[r²SCAN shifted to the HSE06 gap] SrLaO2(O2) [Cm, #8]: refractive index at long wavelengths = 1.96, electronic permittivity = 3.83, refractive index at 589 nm = 2.58, birefringence at long wavelengths = 0.212, birefringence at 589 nm = 0.142, onset of direct absorption at 1 per μm = 2.08 eV
[r²SCAN shifted to the HSE06 gap] PdP2O7 [P2_1/c, #14]: refractive index at long wavelengths = 2.12, electronic permittivity = 4.48, refractive index at 589 nm = 2.28, birefringence at long wavelengths = 0.202, birefringence at 589 nm = 0.302, onset of direct absorption at 1 per μm = 2.90 eV